Simulation summary

We ran r2SCAN on MgTe (P42/mnm) and found that its ΔEf is -1.03 eV atom⁻¹. When MgTe (phase not stated) is measured, the formation enthalpy is -50 kcal/mol (298 K).

When monoclinic ordered NdGa₀.₅Al₀.₅O₃ (#14) is calculated with HSE06, the ΔEf is -3.07 eV atom⁻¹.

When rhombohedral CrRuCl₆ (#146) is calculated with r2SCAN+U+rVV10, the ΔEf is -1.07 eV atom⁻¹.

When trigonal LiSc₂Nb₆O₁₁ (#164) is calculated with r2SCAN, the ΔEf is -2.77 eV atom⁻¹.

We ran r2SCAN+rVV10 on orthorhombic Ba₄Zn₅As₄O₃ (#20) and found that its ΔEf is -1.45 eV atom⁻¹.

We ran r2SCAN on cubic Mn₃Pd (#223) and found that its ΔEf is -0.25 eV atom⁻¹.

We ran r2SCAN+rVV10 on Mg4In15Bi (P4/mmm) and found that its ΔEf is -0.04 eV atom⁻¹.

When Mn4GeSb (P4mm) is calculated with r2SCAN, the ΔEf is -0.15 eV atom⁻¹.

We ran r2SCAN on tetragonal Ag₃SnGe₄P₆ (#121) and found that its ΔEf is -0.03 eV atom⁻¹.

We ran r2SCAN on Mg4VO5 (R-3m) and found that its ΔEf is -2.82 eV atom⁻¹.

When hexagonal Hf₁₂InPbGe₄C₆ (#174) is calculated with r2SCAN, the ΔEf is -0.84 eV atom⁻¹.

When ZnGaPS (Pca21) is calculated with HSEsol, the ΔEf is -0.71 eV atom⁻¹.

When Pb2Be8AlTaO14 (Pmc21) is calculated with r2SCAN, the ΔEf is -2.75 eV atom⁻¹.

We ran r2SCAN on cubic Mg₃WN₄ (#217) and found that its ΔEf is -1.00 eV atom⁻¹.

When orthorhombic NaCdInI₂Br₂ (#62) is calculated with r2SCAN, the ΔEf is -1.03 eV atom⁻¹.

When hexagonal LaFe₂Al₃ (#191) is calculated with r2SCAN, the ΔEf is -0.27 eV atom⁻¹.

When orthorhombic AgSbO₃ (#51) is calculated with SCAN, the ΔEf is -1.05 eV atom⁻¹.

When Hf3Zr2Nb3N8 (Cmme) is calculated with r2SCAN, the ΔEf is -1.63 eV atom⁻¹.

When cubic Sr₃Y₂Mo₃O₆N₆ (#206) is calculated with r2SCAN, the ΔEf is -2.07 eV atom⁻¹.

We ran r2SCAN+rVV10 on monoclinic Ag₈Cd₃InCmSn₃Te₁₂S₄ (#6) and found that its ΔEf is -0.36 eV atom⁻¹.

When orthorhombic Ge₂Si₁₁ (#62) is calculated with HSE06, the ΔEf is 0.02 eV atom⁻¹.

We ran r2SCAN on rhombohedral YIn₇O₁₂ (#146) and found that its ΔEf is -2.07 eV atom⁻¹.

When triclinic Ba₅Hf₂S₁₁ (#2) is calculated with r2SCAN, the ΔEf is -1.98 eV atom⁻¹.

We ran r2SCAN on triclinic Mg₆VMn₃Fe₅H₃₀ (#1) and found that its ΔEf is -0.21 eV atom⁻¹.

We ran r2SCAN on rhombohedral Ba₃Cr₂S₆ (#167) and found that its ΔEf is -1.80 eV atom⁻¹.

When VGeSi (P4/nmm) is calculated with r2SCAN, the ΔEf is -0.22 eV atom⁻¹.

We ran r2SCAN on orthorhombic Au₄Ga₂Ge₇ (#38) and found that its ΔEf is 0.02 eV atom⁻¹.

When tetragonal Zr₂O₃ (#115) is calculated with r2SCAN, the ΔEf is -3.38 eV atom⁻¹.

When tetragonal Th₂SnO₅ (#129) is calculated with HSE06, the ΔEf is -3.31 eV atom⁻¹.

We ran r2SCAN on AcPd3Be2 (P6/mmm) and found that its ΔEf is -0.67 eV atom⁻¹.

When tetragonal ordered Mg₀.₅Zn₀.₅Te (#115) is calculated with r2SCAN+rVV10, the ΔEf is -0.76 eV atom⁻¹.

We ran r2SCAN on orthorhombic EuAu₂In₄ (#62) and found that its ΔEf is -0.52 eV atom⁻¹.